Simulation summary

| Compound | Symmetry | Method | Result |
|---|---|---|---|
| rhombohedral Ca₂Pd₇ | R3̄m | r²SCAN | volume magnetization μ0M 0.032 T; spin polarization at the Fermi level -5 % |
| hexagonal Ti₄AuGaC₂ | P6̄m2 | r²SCAN | volume magnetization μ0M 0.041 T; spin polarization at the Fermi level -14 % |
| hexagonal Hf₆MnSn₂ | P6̄2m | r²SCAN | volume magnetization μ0M 0.16 T; spin polarization at the Fermi level 27 % |
| Hf3Co6Si2 | Im-3m | r²SCAN | volume magnetization μ0M 0.35 T; spin polarization at the Fermi level -37 % |
| orthorhombic Cs₂KPtO₂ | Pnnm | r2SCAN+rVV10 | volume magnetization μ0M 0.077 T |
| triclinic K₂Pu₃O₈(TeO₃)₂ | P1̄ | r2SCAN+U | volume magnetization μ0M 0.20 T |
| rhombohedral ScHf₂Zn₉ | R3̄m | r²SCAN | volume magnetization μ0M 0.11 T; spin polarization at the Fermi level -10 % |
| cubic GdAg₆O₈Cl | Fm3̄m | r²SCAN | volume magnetization μ0M 0.32 T; spin polarization at the Fermi level -2 % |